compound & symmetry & case & functional & remark & result \\
\hline
tantalum & #229 & Ag replacing Ta at a ⟨100⟩ dislocation of edge character, b = ⟨100⟩, line direction ⟨011⟩, slip plane (011), defect spacing of 9.3 Å along the line & GGA-PBEsol & the same calculation in r2SCAN missed its lab check & binding energy to the dislocation (positive = attractive) 0.62 eV \\
polar orthorhombic (Pca21) HfO2 with La on 6.25% of the cation sites and compensating vacancies on 1.56% of the O sites & - & (111) film at -1% biaxial strain, one quasi-random Hf30La2O63 cell, uniform polarization reversal through the tetragonal structure & GGA-PBEsol & not checked against measurements; the tetragonal structure is distorted & activation barrier for ferroelectric switching 72.9 meV per formula unit; reaction energy of polarization switching, E$_{final}$ − E$_{initial}$, without dopant rearrangement 45.9 meV per formula unit; P$_s$ along c (ΔP/2) 49.4 μC/cm2 \\
elementary step MoO$_2$Cl$_2$* → MoOCl$_2$* + O* on C$_2$H$_5$-covered Mo(110) with 3.6 preadsorbed C$_2$H$_5$ per nm² & - & cell cross-section 1.12 nm^2 & harmonic transition-state theory on r²SCAN+rVV10//rev-vdW-DF2 & the same calculation in rev-vdW-DF2 missed its lab check on clean surfaces' barriers; the layer rearranges into a higher form than its reference, and a lower one may exist; it may split as it lands; may be too fast, as any rise to the separated fragments isn't counted & log₁₀ of the forward rate constant k$_f$ (s⁻¹) at 200 °C 11.6; log₁₀ of the forward rate constant k$_f$ (s⁻¹) at 300 °C 11.8; log₁₀ of the forward rate constant k$_f$ (s⁻¹) at 400 °C 11.9 \\
beta-gallium oxide & #12 & Mo dopant on a Ga site, tetrahedrally coordinated Ga site, q = +1, 2 unpaired spins, no phonon–free-carrier scattering, defect density 1×10^20 cm^-3 & r²SCAN + T-matrix and Boltzmann transport & this method missed its lab check on dopants that give free carriers; the defect's scattering is probably a little low; leaves out scattering by the defect's spin or reorientation; the longest shear waves are probably too slow & ⟨τ$_{ph}$-def⁻¹⟩ at 1 THz (IFC perturbation only) 2.1 ns⁻¹ \\
Be/Si co-substituted GaN in the layered hexagonal phase, kept flat, with cation-site fractions of 16.7% and 16.7%, respectively & - & zero external stress, random alloy modelled by one Ga$_{32}$Be$_8$Si$_8$N$_{48}$ SQS & r²SCAN+rVV10 & - & average QTAIM atomic charge of Ga 1.70 e; average QTAIM atomic charge of Be 1.74 e; average QTAIM atomic charge of Si 3.13 e; average QTAIM atomic charge of N -1.95 e \\
α-alumina & #167 & La dopant on an Al site adjacent to an O-site vacancy, spin-polarized, total moment 0 μB at charge state 0 and 1 μB at charge state -1 & HISS & such values missed their lab check & full width at half maximum of the emission band at 0 K for hole capture at charge -1 0.66 eV \\
elementary step CH$_3$C(CH)O* + * → CH$_3$CCH* + O* on NiAl(100) with Al termination & - & - & harmonic transition-state theory on r²SCAN+rVV10//rev-vdW-DF2 & the same calculation in rev-vdW-DF2 missed its lab check on barriers; the surface itself rearranges & log₁₀ of the forward rate constant k$_f$ (s⁻¹) at 200 °C 4.2; log₁₀ of the forward rate constant k$_f$ (s⁻¹) at 300 °C 5.5; log₁₀ of the forward rate constant k$_f$ (s⁻¹) at 400 °C 6.5; log10(k$_{rev}$/s⁻¹) at 300 °C, per site at unit coverages -0.2 \\
In-Ga-Zn oxide (amorphous, 1:2:1 metal atomic ratio) & - & Zn atom (bonded to 4 O; 2.29 Å from the defect) at an O vacancy holding two H (charge +2; as one H on metal and a hydroxyl; the missing O was bonded to 2 Ga and 1 Zn; nearest metals Ga at 1.6 Å, Zn at 2.7 Å, Ga at 2.8 Å, Ga at 2.8 Å and Ga at 3.1 Å) & LAK on r²SCAN geometries & such values missed their lab check; a learned potential made the glass; the sign means little, as η is near 1 & ⁶⁷Zn quadrupolar coupling constant C_Q -28.8 MHz \\
HfO$_2$ film on the Si(001) substrate & - & O atom (bonded to 1 Si at 1.63 Å and 1 Hf at 1.98 Å with an angle of 148°; 3.2 Å from the defect's centre; 0.9 Å into the amorphous HfO2 from the interface) at a Si dangling bond (backed by three Si) (charge -1; 0.3 Å into the Si from the interface) in a stack & PBEsol ΔSCF on HSE06 geometries & atoms' shifts narrowly missed their lab check; one small model of the interface & O 1s BE shift (reference: mean peak position inside the amorphous HfO$_2$, defect absent) -0.44 eV; ΔE$_{init}$(O 1s) relative to the mean binding energy inside defect-free a-HfO$_2$ -0.32 eV; O 1s final-state shift, referenced to the mean peak position in the interior of the pristine amorphous HfO$_2$ -0.12 eV \\
Ga substituting for Al near the interface of Al$_2$O$_3$ with the cation-terminated In$_{0.5}$Ga$_{0.5}$As(001) surface & - & 2.0 Å into the amorphous Al2O3 from interface 2, the lower cation-terminated (001) face of In0.5Ga0.5As against Al2O3, at a site bonded to 4 O & TASK & one site in one model; shallow levels aren't counted; includes a wider rearrangement of the stack & stable charge state across the In$_{0.5}$Ga$_{0.5}$As band gap 0.00 e \\
NbSi2 & P6222 & Ca migration by the vacancy mechanism, on Si's site, paired with a vacancy of Si & PBEsol on r²SCAN geometries & not checked against measurements & solute–vacancy binding enthalpy at 0 K (positive when the pair is bound) 1.46 eV \\
gas-phase ion-pair formation e⁻ + ScH(OiPr)2 → Sc(OiPr)2⁺ + H⁻ + e⁻ & - & - & PBE0-D3(BJ)//ωB97X-D3(BJ) & not checked against measurements & thermochemical threshold at 0 K 7.85 eV \\
hafnium & #194 & interstitial Fe (Fe$_{\mathrm{i}}$) diffusion & PBEsol on r²SCAN geometries & not checked against measurements & formation energy of the highest transition state for Fe migration, referenced to bulk Fe 1.59 eV \\
wurtzite aluminum nitride & #186 & Ca dopant on an Al site adjacent to a Ge dopant on an Al site, charge +1, spin 1/2, about C1 symmetry, nucleus: Al with 4 N at 1.86 to 1.94 Å, 1.94 Å from the atom with the most spin & HSE & the isotropic part lacks core polarization & ²⁷Al Fermi contact coupling A$_{iso}$ -21.6 MHz; ²⁷Al anisotropic hyperfine constant b (A∥ = a + 2b) 0.96 MHz \\
a-HfAl$_2$O$_5$ & - & reaction Hf-O + NH3 → Hf-NH2 + H-O of one molecule with one Hf-O bond, at one 1.95 Å bond picked for a low transition state, with the attacked Hf bonded to 6 O, and the leaving O to 1 Al and 1 Hf at an angle of 161° to the bond, with the molecule beside it, before it reacts & r²SCAN+rVV10 & a learned potential made the glass; other bonds change too & distance between the attacked Hf and the leaving O 2.09 Å; Hf–N_mol distance at the attacked Hf 2.63 Å; interatomic distance between the reacting molecule's N and the migrating H 1.07 Å; r(leaving O···transferred H) 1.54 Å \\
tetragonal BaTiO3 & P4mm & Y on Ti's site & DD-RSH-CAM & the perfect host is probably unstable at 0 K & d$_{min}$(Y–O), q = +1 2.14 Å; displacement of Y from the lattice site in charge state +1 0.07 Å \\
a-InGaO (In:Ga = 3:1) & - & Ga atom (bonded to 5 O; to 4 O without the defect; 3.67 Å from the defect) at an O vacancy (charge +2; the missing O was bonded to 2 In and 2 Ga; nearest metals Ga at 2.3 Å, In at 2.3 Å, Ga at 2.4 Å, In at 2.6 Å and Ga at 3.4 Å) & r²SCAN & such values missed their lab check; a learned potential made the glass; includes a lasting rearrangement of the glass & ⁷¹Ga quadrupolar coupling constant C_Q 12.1 MHz; asymmetry η$_Q$ of the quadrupole coupling tensor 0.83 \\
substitutional Mo_Si at the coincidence-site interface of C54-structure TiSi$_2$(001) with 3C-SiC(111) terminated by Si & - & one solute in every 0.59 nm², 3:7 surface cells coincident, 10.7° twist, SiC lattice strained by 1.6% and 1%, axes ordered from a (shortest) to c (longest) & r²SCAN & not checked against measurements; an idealized interface, with no sites tried inside the SiC & impurity segregation energy at the most favourable site with respect to a substitutional lattice site in bulk TiSi$_2$ (negative = exothermic) -2.80 eV \\
TaN(100) (cubic, clean, distorted) & - & Si atom (bonded to H and 3 N, and to N of the surface) of intact adsorbed SiH(NMe2)3, coverage 0.65 × 10¹⁴ cm⁻² & RPBE ΔSCF on r²SCAN+rVV10 geometries & its lab check passed, but had no case like this; the thin slab distorts; the surface is metastable, as it has a lower form; the slab is probably too thin, so it may be 0.4 eV off & Si 2p3/2 core-level binding energy relative to E$_F$ (calibrated against one experimental peak) 101.83 eV \\
gaseous TiBr & - & name: titanium monobromide & binary-encounter-Bethe (BEB) theory on G0W0 levels//ωB97X-D3(BJ) & not checked against measurements & peak electron-impact TICS 9.74 Å²; incident electron energy at maximum ionization cross section 58 eV \\
boron nitride & #216 & Mg dopant on a B site adjacent to a B-site vacancy, charge -1, spin 1/2, about C1 symmetry, nucleus: B with 4 N at 1.53 to 1.58 Å, 1.53 Å from the atom with the most spin & DD-PBE0 on HSE06 geometries & the ground state is unsure & isotropic component of the boron-11 hyperfine interaction -16.4 MHz; A$_{dip}$(¹¹B) (A∥ = A$_{iso}$ + 2A_dip) 2.94 MHz; C$_Q$(¹¹B) -0.38 MHz; spin density integrated over the atom's Voronoi cell -0.003 electrons \\
2×1-reconstructed silicon (001) surface passivated with chlorine & - & reaction P(SiH3)3(g) + Cl* → P(SiH3)2* + SiH3Cl(g) (exchange with a surface group; the two bonds swap partners) at a surface Si atom, slab area 2.36 nm² per cell & HSE06-D3(BJ)//r²SCAN+rVV10 with a ωB97M-V cluster correction & not checked against measurements; includes a rearrangement after desorption & energy required to desorb the gaseous product -0.21 eV \\
O-vacancy defect near the interface of an amorphous ZrO$_2$ film on amorphous SiO$_2$ & - & a-ZrO$_2$ side, 1.3 Å from interface 2, site with 3 Zr nearest neighbors & HSE & one site in one model; a metastable level; this method missed its lab check; includes rebonding & Franck–Condon (vertical) transition level from charge +1 to 0, above E$_v$ of a-ZrO$_2$ 4.90 eV; ionic relaxation energy in charge state 0 after a vertical transition from charge state +1 1.10 eV; Franck–Condon (vertical) transition level from charge 0 to +1, above E$_v$ of a-ZrO$_2$ 2.66 eV; ionic relaxation energy in charge state +1 after a vertical transition from charge state 0 1.14 eV; offset ΔQ of the potential energy minima in the configuration coordinate diagram, +1/0 6.5 amu^½ Å \\
an extra S atom in amorphous WSi2 & - & in one cell, at the highest saddle of the easiest endless path, with nearby atoms Si 2.11, Si 2.13, W 2.31 Å away, without zero-point energy & PBEsol on rescaled r²SCAN geometries & not checked against measurements; a most stable site has a host atom moved to another place, and a lower one may have been missed; for H in metallic glasses such barriers are mostly above the measured ones; a learned potential made the glass & activation barrier for diffusion 3.32 eV \\
β-Si3N4(0001) with 6.0 NH2 and 6.0 NH per nm² & - & etch step (*N)2SnF2 + HF(g) + H2O(g) → (*N)SnF3···*NH + H2O(g) (HF adding across the Sn-N back bond, with H2O as the proton's relay; once the site has reacted with 1 HF; Sn in place of the reacting Si atom; the site also has a dative bond to *NH2), 1.50 nm² cell & transition-state theory on rev-vdW-DF2//r²SCAN+rVV10 & r2SCAN+rVV10 missed its lab check on barriers; a proton is already shared or passed in the adsorbed state & log₁₀[k(25 °C)/s⁻¹] for reaction from the adsorbed complex 0.2; log₁₀[k(250 °C)/s⁻¹] for reaction from the adsorbed complex 5.0; log₁₀[k(600 °C)/s⁻¹] for reaction from the adsorbed complex 7.5 \\
Pbcn ZrO$_2$ (100) slab in vacuum (6 cation layers) & - & 5.0 x 5.6 x 5.2 Å reference cell for hkl, uncovered surfaces & r²SCAN+rVV10 & not checked against measurements; the Pbcn crystal isn't quite a minimum; it may have no barrier to the lower form; only metastable & layer-averaged bond length for cation layer 1 (layer 1 outermost, both faces averaged) 2.066 Å; layer-averaged bond length for cation layer 2 (layer 1 outermost, both faces averaged) 2.147 Å; layer-averaged bond length for cation layer 3 (layer 1 outermost, both faces averaged) 2.104 Å \\
Si–O bond-breaking reaction between H$_3$PO$_4$ and Si(OH)$_3$-OH with participation of H$_3$O⁺ under aqueous conditions & - & reactants plus 3 explicit H2O, preformed etchant complex conc. 1 M, associative mechanism, alt. to lowest path found & ωB97M-V/C-PCM//B3LYP-D4 & this method missed its lab check & Gibbs free energy barrier at 25 °C (largest rise from the reactants or any preceding minimum) 65.5 kJ/mol \\
bare TiN(100) & - & surface Ti atom (bonded to 5 N, and to Cl of the adsorbate; 0.1 Å above the adsorbate-free surface's top heavy atom; one of 2 alike) beside the adsorbed product of the step TiCl3* → TiCl2* + Cl* (earlier: TiCl4 dissociates at its bond to Cl), coverage 0.86 per nm² & RPBE ΔSCF on r²SCAN+rVV10 geometries & its lab check passed, but had no case like this; its calibration, in a metal, may not carry over; the product may have lower forms & Ti 2p3/2 core-level binding energy relative to E$_F$ (calibrated against one experimental peak) 455.25 eV \\
zinc-blende GaAs & F-43m & Ga on As's site next to Si on As's site, in its lowest form at each charge & HSE & - & relaxation volume in charge state -1 with the Fermi level at the valence band maximum 6.9 Å^3; ΔV$_{rel}$ (q = -1, E$_F$ = E$_C$) -11.8 Å^3; (dE_f/dε_∥)_min over orientations, (001) biaxial strain, tension positive, q = -1, E$_F$ = E$_{VBM}$ -52 meV/%; biaxial strain coefficient of the defect formation energy ((001) plane, tensile positive), highest value over all orientations, charge state -1, Fermi energy at the valence-band edge -4 meV/%; dE_f/dε for uniaxial stress ∥ [110] (ε > 0 in tension, q = -1, E$_F$ = E$_{VBM}$, min. over orientations) -47 meV/%; strain coefficient of the formation energy (tension positive) for uniaxial loading along [110] with free lateral relaxation, most positive over orientations, charge -1, Fermi level at E$_V$ 40 meV/% \\
fluorinated anatase TiO2(101), with 5.2 terminal F and 5.2 bridging F per nm² & - & C atom (bonded to 3 H and C) of intact adsorbed acetic acid, coverage 0.86 per nm² & r²SCAN+rVV10 & - & d(C–H) 1.09 Å; d_C-C 1.48 Å; height z (z = 0 at the top heavy atom of the adsorbate-free surface) 1.8 Å \\
bond cleavage in SiH$_2$Cl$_2$* giving SiH$_2$Cl* + Cl* on Si-terminated C54-TiSi$_2$(111) after preadsorption of 5.9 I atoms nm⁻² & - & cell cross-section 1.36 nm^2 & optB88-vdW//rev-vdW-DF2 & the same calculation in rev-vdW-DF2 missed its lab check on clean surfaces' barriers; the surface itself rearranges; the layer rearranges into a lower form than its reference; the layer has a lower arrangement that the search missed; counts from the reactant's rearranged layer; the saddle is mainly another motion than the bond's breaking & activation energy from the adsorbed reactant 1.43 eV \\
Co_5 on hydroxylated m-HfO$_2$($\bar{1}$11) (2.3 terminal and 2.3 bridging OH groups per nm²) & - & putative global minimum, unreacted with the surface & r²SCAN+rVV10 & this method missed its lab check; the reference is hcp Co, though this method puts fcc lower & energy per atom above the bulk-metal reference 1.82 eV \\